First-principles data

SrLaAsS [R3m], applied [11-20]–[0001] shear of +5.4%; MACE-MPA-0 (machine-learned potential); ΔE vs. the undeformed cell 10.84 meV/atom; shearing stress 2.214 GPa
CoGa2 [P4/mmm], -1% equibiaxial strain in (110); MACE-MPA-0 (machine-learned potential); ΔE vs. the undeformed cell 2.025 meV/atom; mean in-plane stress σ∥ (positive = tensile) -2.229 GPa
ZrRhNiCu [Pmmm], [001] axis strained by +4.5%, remaining dimensions unchanged; PET-OMAD-S (machine-learned potential); ΔE vs. the undeformed cell 21.51 meV/atom; uniaxial stress σ (positive in tension) 10.37 GPa
LaLuNb2O8 [Cm], -1% biaxial strain in the (001) plane; PET-MAD-S 1.6 (machine-learned potential); ΔE vs. the undeformed cell 1.812 meV/atom; mean in-plane stress σ∥ (positive = tensile) -2.235 GPa
Na3H2At [I4/mmm], +2% biaxial strain in (001), no Poisson relaxation; DFT-PBEsol; ΔE vs. the undeformed cell 2.610 meV/atom; mean in-plane stress σ∥ (positive = tensile) 1.022 GPa
CdGeAsSb [Cc], +1% equibiaxial strain in (100); DFT-PBEsol; ΔE vs. the undeformed cell 1.779 meV/atom; mean in-plane stress σ∥ (positive = tensile) 1.014 GPa
KNa2Au3P2 [R-3m], applied [1-100]–[0001] shear of +1.5%; PET-MAD-S 1.6 (machine-learned potential); ΔE vs. the undeformed cell 0.251 meV/atom; shearing stress 0.235 GPa
CdGaSbTe [R3m], +1.5% biaxial strain in the (0001) plane; DFT (LDA); ΔE vs. the undeformed cell 3.915 meV/atom; mean in-plane stress σ∥ (positive = tensile) 1.336 GPa